First-principles data

At the r2SCAN0 level, monoclinic FrNa$_{2}$I$_{2}$Br [Cm] shows a calculated band gap of 5.11 eV. According to DFT-LDA, tetragonal La$_{2}$YGa [P4/mmm] (in the unit cell of La$_{2}$YSn) has a calculated band gap of 0.00 eV. According to r2SCAN+D3(BJ), Sc2TaNbO8 [P2] has a calculated band gap of 4.19 eV. According to TPSSh, tetragonal In$_{5}$AlAs$_{6}$ [P$\bar{4}$m2] (in the unit cell of In$_{5}$AlP$_{6}$) has a calculated band gap of 1.20 eV.